Simulation summary

Calculations on the Si_Hf–Zr_Hf center in baddeleyite-type hafnium oxide (charge 0, atom: Si with 4 O at 1.64 to 1.73 Å, part of the defect) with r2SCAN meta-GGA yield a Bader charge of Si (ground state) of 3.16 e. With r2SCAN meta-GGA, we obtain for the Cl_C–V_C center in 4H-silicon carbide (space group P63mc) (4H structure, net charge +3, on one carbon site having 4 silicon atoms 1.89 Å away and another having 4 between 1.88 and 1.90 Å away) (remark: the vacancy's electrons may be shared out unevenly) a Bader charge of Si (one atom 1.4 Å from the defect's centre) of 1.14 e, a Bader charge of Si (mean over 2 atoms 2.4 Å from the defect's centre, the lower in value of 2 sorts there) of 2.17 e, a Bader charge of Si (one atom 2.4 Å from the defect's centre, the higher in value of 2 sorts there) of 2.73 e, a Bader charge of C (mean over 2 atoms 2.6 Å from the defect's centre) of -2.65 e, a Bader charge of C (mean over 2 atoms 2.7 Å from the defect's centre) of -2.72 e and a Bader charge of Si (one atom 3.4 Å from the defect's centre, the lower in value of 2 sorts there) of 2.33 e. With r2SCAN meta-GGA, we obtain for titanium monosilicide (space group Pnma) (FeB-type (b shortest, a longest axis)) a Bader charge of Si (on the site beside 2 Si and 7 Ti) of -1.22 e and a Bader charge of Ti (on the site beside 7 Si) of 1.22 e.